Q: What does DFT (r2SCAN) give for SrNiIrGe₂ (space group No. 119)?
A: The first-neighbor distance r(Ir–Ge) is 2.42 Å, the first-neighbor distance r(Ni–Ge) is 2.42 Å and the first-neighbor distance r(Sr–Ge) is 3.26 Å.

Task: estimate the DFT (r2SCAN) result for Ca3Ag4Zn2 (space group C2/m) (remark: metallic, and in good metals electrons carry most of the heat).
Answer: bulk-to-shear modulus ratio 2.84, longitudinal wave speed cL 3.66 km s⁻¹, transverse speed of sound 1.79 km s⁻¹, average sound velocity 2.01 km s⁻¹, θD 212 K and minimum lattice thermal conductivity 0.50 W m-1 K-1

Task: estimate the r2SCAN+rVV10 shifted to the HSE06 gap result for Rb₂PdICl₃ (space group No. 38).
Answer: n∞ 1.82, ε_inf 3.32, index of refraction at 589 nm 1.90, static electronic birefringence 0.290, optical birefringence at 589 nm 0.373 and energy at which direct absorption first reaches 1 per micrometre 2.94 eV

Task: estimate the DFT (r2SCAN) result for In5S7 (space group C2/m).
Answer: absorption cross section per particle volume (C_abs/V) for a small sphere immersed in water, 400 to 700 nm 5.9 μm²/μm³ and absorption cross section per particle volume (C_abs/V) for a small sphere immersed in water, 700 to 1350 nm 6.9 μm²/μm³

Q: What does DFT (r2SCAN) give for La2RhSi (space group P21/m)?
A: The wavelength of the reflectance dip is 510 nm and the reflectivity at the dip wavelength is 45 %.

Task: estimate the r2SCAN+rVV10 result for C26H24Cl6N2O2Pt (space group P-1).
Answer: magnitude of CQ(O) 8.93 MHz and O NQR frequency ν_NQR (highest line) 2.45 MHz

Q: What does r2SCAN+U give for K4UTa3O12 (space group Im-3m)?
A: The electron band mass is 1.00 m_e.

Task: estimate the r2SCAN+rVV10 result for CsAg₂NbCl₈ (space group No. 2).
Answer: hole effective mass mh* at 14° from [010] 0.65 m_e, hole effective mass along a direction 15° from [111] 3.0 m_e and hole effective mass along a direction 15° from [101̄] 12 m_e

Task: estimate the DFT (r2SCAN) result for Sc₅Ir₂Au₂ (space group No. 64).
Answer: plasma energy ħω_p 2.75 eV, rms Fermi velocity ⟨v_F²⟩^(1/2) 2.96 ×10⁵ m/s, product of resistivity and mean free path 20.6 ×10⁻¹⁶ Ω m², minimum plasma frequency 1.88 eV, maximum plasma frequency 3.29 eV and ρλ along the most favorable axis 15.3 ×10⁻¹⁶ Ω m²

Q: What does DFT (r2SCAN) give for La₂NiIr₃P₄ (space group No. 115)?
A: The first-neighbor distance r(Ir–P) is 2.36 Å, the first-neighbor distance r(Ni–P) is 2.45 Å and the first-neighbor distance r(La–P) is 3.15 Å.

Q: What does r2SCAN+U give for ZnCo₂O₄ (space group No. 227)?
A: The B0 is 229 GPa.

Task: estimate the DFT (r2SCAN) result for Zr2PdPtCu2Al2 (space group P-4m2).
Answer: average net Bader charge per Zr atom 1.64 e, average net Bader charge per Pd atom -1.84 e, average net Bader charge per Pt atom -2.46 e, average net Bader charge per Cu atom -0.70 e and average net Bader charge per Al atom 1.21 e